When the Na + Ba system (two neutral atoms in free space) (lowest-energy electronic solution found, interaction potential in units of the bare nucleus–nucleus Coulomb energy) is calculated with scalar-relativistic r2SCAN (remark: not checked against measurements), the screening function (1.8 Å apart) is 0.00166, the screening function (2 Å apart) is 0.00100, the screening function (2.2 Å apart) is 0.000624, the screening function (2.4 Å apart) is 0.000391, the screening function (2.6 Å apart) is 0.000235 and the screening function (2.8 Å apart) is 0.000126.
When the P + Bi system (two neutral atoms in free space) (lowest-energy electronic solution found, interaction potential in units of the bare nucleus–nucleus Coulomb energy) is calculated with scalar-relativistic r2SCAN (remark: not checked against measurements; lacks spin-orbit coupling, which matters here), the screening function (1 Å apart) is 0.00863, the screening function (1.1 Å apart) is 0.00625, the screening function (1.2 Å apart) is 0.00454, the screening function (1.3 Å apart) is 0.00326, the screening function (1.4 Å apart) is 0.00229 and the screening function (1.5 Å apart) is 0.00153.